Computed values

Crystal, System, Method, Minimum bond distance r_min(Cu–Cu) [Å], Cu-Cu bond length (max) [Å], r(Cu_surf–O_ads) [Å]
bare Cu(111) slab, "surface Cu atom (bonded to 9 Cu, and to O of the adsorbate; 0.1 Å above the adsorbate-free surface's top heavy atom; one of 2 alike) beside intact adsorbed NO2, adsorbed at an areal density of 1.14/nm²", r2SCAN+rVV10, 2.53, 2.56, 1.99